Simulation summary

α-cristobalite SiO2(101) surface with 4.9 single silanol groups per nm², band of the O-H stretch of OH bonded to Si (2 modes per cell) at the reacting site after the step O-HfBr3* + H2O → O-HfBr2(OH)* + HBr (earlier: HfBr4 binds at O-H and loses Br as HBr), computational cell 1.6 nm² in area; rev-vdW-DF2 (remark: such values missed their lab check in r2SCAN+rVV10; the product may have lower forms); intensity-weighted centroid of the harmonic frequencies: 3652 cm-1